Q: What does transition-state theory on rev-vdW-DF2//r2SCAN+rVV10 give for the reaction [C4H9S]* + HfCp(OMe)3 → OMe* + [C4H9S]Hf(C5H5)(OMe)2 (HfCp(OMe)3 = (cyclopentadienyl)trimethoxohafnium) at a full inhibitor layer of butanethiol (bound by BuSH + OH* → C4H9S* + H2O; 3.3 per nm²) on a-HfO2 slab with 6.7 surface OH per nm² (surface cell area 1.19 nm², p = 10 Pa) (remark: not checked against measurements; from a constrained structure, not a true saddle; one patch of a glass that a learned potential made; with estimated vibrations)?
A: The Arrhenius activation energy for reaction from the adsorbed state (250 °C) is 0.47 eV, the lg(k/s⁻¹) for the reaction starting from the adsorbed state, 250 °C is 2.8 and the base-10 logarithm of the reactive sticking coefficient, 250 °C is -10.4.